First-principles data

According to r2SCAN on r2SCAN+rVV10 geometries, a surface Ti atom (bonded to 5 N, and to 2 C of the adsorbate; 0.4 Å above the adsorbate-free surface's top heavy atom) beside intact adsorbed 3-hexyne on clean TiN(100) (coverage 0.86 per nm²) (remark: a bond of the surface opens) has a Q_Bader of Ti (ground state) of 1.82 e and a Bader charge on core-ionised Ti, counting the hole's positive charge of 1.50 e.
At the B2GP-PLYP-D3(BJ)//ωB97X-D3(BJ) level, the gas-phase dissociation HfCl4(NCMe) → HfCl4 + MeCN (NCMe: acetonitrile) (remark: not checked against measurements) shows a 0 K bond dissociation energy of 0.80 eV.